First-principles data

formula  symmetry  case  theory  remark  result
orthorhombic ZrO2  Pca21, no. 29  Ni substituting for Zr (Ni_Zr)  r2SCAN  -  number of unpaired spins in charge state +2 0.0; number of unpaired spins in charge state +1 1; number of unpaired spins in charge state 0 0.0; number of unpaired spins in charge state -1 1; number of unpaired spins in charge state -2 2; number of unpaired spins in charge state -4 0.0
ZnO  -  C interstitial defect (C_i)  r2SCAN  the spin is unsure; a lower state may be missing  number of unpaired spins in charge state +4 0.0; number of unpaired spins in charge state +2 0.0; number of unpaired spins in charge state +1 1; C local moment for q = +1 (PAW sphere) 0.24 μB
alpha-AlF3  R-3c, no. 167  Si substituting for F (Si_F)  r2SCAN  -  number of unpaired spins in charge state +3 0.0; number of unpaired spins in charge state +2 1; number of unpaired spins in charge state +1 0.0; number of unpaired spins in charge state 0 1; number of unpaired spins in charge state -1 0.0; number of unpaired spins in charge state -2 1
monoclinic HfZrO4  P21, no. 4  Ti substituting for Zr (Ti_Zr), atomically ordered alloy  r2SCAN  the spin is unsure  number of unpaired spins in charge state +2 0.0; number of unpaired spins in charge state 0 0.0; number of unpaired spins in charge state -1 1; number of unpaired spins in charge state -2 2; Ti local moment for q = -1 (PAW sphere) 0.88 μB; Ti local moment for q = -2 (PAW sphere) 1.48 μB
monoclinic InAl7N8  Cm, no. 8  Sn substituting for Al (Sn_Al), ordered alloy, Wyckoff position 2a, coordinated by 4 N at an average distance of 1.91 Å  r2SCAN  -  number of unpaired spins in charge state +1 0.0; number of unpaired spins in charge state 0 1
baddeleyite-type HfO2  -  Ce substituting for Hf (Ce_Hf)  r2SCAN  -  number of unpaired spins in charge state 0 0.0; number of unpaired spins in charge state -1 1; Ce local moment for q = -1 (PAW sphere) 0.93 μB
β-SiC  -  Pd substituting for Si (Pd_Si)  r2SCAN  the spin is unsure  number of unpaired spins in charge state +2 0.0; number of unpaired spins in charge state +1 1; number of unpaired spins in charge state 0 2; number of unpaired spins in charge state -1 3; Pd local moment for q = +1 (PAW sphere) 0.28 μB; Pd local moment for q = 0 (PAW sphere) 0.58 μB
wurtzite AlN  P63mc  interstitial Pt  r2SCAN  the spin is unsure; a lower state may be missing  number of unpaired spins in charge state +4 0.0; number of unpaired spins in charge state +3 1; number of unpaired spins in charge state +1 1; number of unpaired spins in charge state 0 0.0; number of unpaired spins in charge state -2 0.0; Pt local moment for q = +3 (PAW sphere) 0.48 μB
CuAu-I GaAlAs2  -  P substituting for Al (P_Al), atomically ordered alloy  r2SCAN  -  number of unpaired spins in charge state +2 0.0; number of unpaired spins in charge state +1 1; number of unpaired spins in charge state 0 0.0; number of unpaired spins in charge state -1 1; P local moment for q = +1 (PAW sphere) 0.11 μB; P local moment for q = -1 (PAW sphere) 0.18 μB
2H-MoS2  P63/mmc, no. 194  Co interstitial defect (Co_i)  r²SCAN+rVV10  a lower state may be missing  number of unpaired spins in charge state +1 2; number of unpaired spins in charge state 0 1; number of unpaired spins in charge state -1 0.0; Co local moment for q = +1 (PAW sphere) 1.61 μB; Co local moment for q = 0 (PAW sphere) 0.80 μB
alpha-quartz GeO2  -  P substituting for Ge (P_Ge)  r2SCAN  -  number of unpaired spins in charge state +1 0.0; number of unpaired spins in charge state 0 1
rutile TiO2  P42/mnm  interstitial Cr  r2SCAN  a lower state may be missing  number of unpaired spins in charge state +6 0.0; number of unpaired spins in charge state +4 2; number of unpaired spins in charge state +3 3; number of unpaired spins in charge state +2 2; Cr local moment for q = +4 (PAW sphere) 1.76 μB; Cr local moment for q = +3 (PAW sphere) 2.45 μB